Q: What does HSE06, as a correction to r2SCAN+rVV10 give for the (10-10) wurtzite AlAs surface (P63mc) (against: CdTe)?
A: The IP (HSE06) is 5.73 eV and the EA (HSE06) is 3.34 eV.
Measurements on AlAs (F-43m) find an ionisation energy of 6 eV and an electron affinity of 3.5 eV (300 K).

Task: estimate the HSE06, as a correction to r2SCAN+rVV10 result for the (11-20) β-TeO3 surface.
Answer: IP (HSE06) 11.32 eV and EA (HSE06) 8.24 eV

Q: What does HSE06, as a correction to r2SCAN give for the (001) H-type La2Si2O7 surface (against: SiC) (remark: from the mean of two faces 0.5 eV apart; about 0.9 eV more on a face of like energy)?
A: The IP (HSE06) is 7.17 eV and the EA (HSE06) is 0.41 eV.

Q: What does HSE06, as a correction to r2SCAN+rVV10 give for the (110) Cs2NiTe3 surface (Cmcm) (remark: the crystal distorts in a learned potential)?
A: The IP (HSE06) is 3.74 eV and the EA (HSE06, most stable surface) is 2.50 eV.